DFT results

crystal & symmetry & system & expt. & method & calculated band gap [eV] \\
\hline
MgCdSe2 & R3m & (11-20) surface, 4.3 Å film & - & HSE06@PBE & 3.32 \\
CSi7 & Cm & (010) surface, 7.3 Å film & - & WC & 0.00 \\
NKN & P4/mmm & - & - & PBE & 1.62 \\
AlN & F-43m & (110) surface, 10.8 Å film & bulk AlN (zincblende, F-43m): band gap 5.34 eV & r2SCAN & 3.10 \\
Rb$_{4}$PbCl$_{6}$ & R$\bar{3}$c & - & - & HSE06@PBE & 5.38 \\
CaCd$_{2}$Sb$_{2}$(10$\bar{1}$1) surface & P$\bar{3}$m1 & thickness t = 10.6 Å & - & HSE06@PBE & 1.05 \\
GeSiO$_{4}$(1 1 0) surface & I4$_{1}$md & thickness t = 6.5 Å & - & HSE06 & 4.83 \\
AgCuNiSn & - & (110) thin film, roughly 9 Å in thickness, outermost Sn sites occupied by In & - & r2SCAN+SOC & 0.00 \\
PbSnSSe(11$\bar{2}$0) surface & R3m & thickness t = 8.5 Å & - & PBE0@PBE & 2.19 \\
NbH & I4/mmm & - & - & WC & 0.00 \\
Ni$_{3}$Al$_{2}$Sb$_{2}$(0 1 0) surface & Cm & thickness t = 5.9 Å & - & PBE & 0.00 \\
Hf$_{2}$ZrTi$_{2}$S$_{10}$ & C2 & two-dimensional crystal, 1-layer & - & rev-vdW-DF2 & 0.62 \\